| Crystal | Case | Functional | Ge-F distance at the transition state (a bond that the reaction forms) [Å] | O-H distance at the transition state (a bond that the reaction forms) [Å] | Ge-H distance at the transition state (a bond that the reaction forms) [Å] | F-H distance at the transition state (a bond that the reaction breaks) [Å] | O-H distance at the transition state (a bond that the reaction breaks) [Å] | Ge-Ge distance at the transition state (a bond that the reaction breaks) [Å] |
|---|---|---|---|---|---|---|---|---|
| Ge(100)-(2×1), with one H on each dimer atom | etch step (*Ge)2(*GeH)GeH + HF(g) + H2O(g) → (*Ge)2GeHF + *GeH2 + H2O(g) (HF breaking the Ge-Ge dimer bond, with H2O as the proton's relay), 1.28 nm² cell | r2SCAN+rVV10 | 2.01 | 1.23 | 2.58 | 1.12 | 0.98 | 3.39 |